Computed values

The reaction Ru(tmm)(CO)3 → Ru(tmm)(CO)2* + CO (Ru(tmm)(CO)3 = tricarbonyl(trimethylenemethane)ruthenium) at a full inhibitor layer of 2,2,6,6-tetramethyl-3,5-heptanedione (enol) (bound by Hthd + OH* → C11H19O2* + H2O; 1.4 per nm²) on amorphous SiO2 with 4.1 OH per nm² (1.45 nm² cell, gas at 10 Pa) was studied in transition-state theory on optB88-vdW//r2SCAN+rVV10 (remark: not checked against measurements; an unconfirmed saddle; one patch of a glass that a learned potential made; the reference layer relaxed to a lower form; the slab has a lower form; with estimated vibrations), where its Arrhenius activation energy of the reaction from the adsorbed state at 250 °C equals 2.13 eV, its log10 of the forward rate constant from the adsorbed state (s⁻¹) at 250 °C equals -8.6, its log10 kr (reverse reaction, kr in s⁻¹) at 250 °C equals 7.9 and its log10 of the reactive sticking probability at 250 °C equals -20.0.